DFT results

- Rh4AuAl5 (P4/mmm): DFT-r2SCAN bulk modulus 195 GPa
- Co3Ni7 (Amm2): DFT-r2SCAN bulk modulus 218 GPa
- hexagonal Ti6GeSi2 (#189): DFT-r2SCAN bulk modulus 145 GPa
- Cu3O3F (P-1): DFT-r2SCAN bulk modulus 105 GPa